First-principles data

compound  symmetry  method  average QTAIM charge of Rh [e]  average QTAIM charge of Ir [e]  average QTAIM charge of Sn [e]
RhIr2Sn4  R-3m, rhombohedral  r²SCAN  -0.62  -1.17  0.74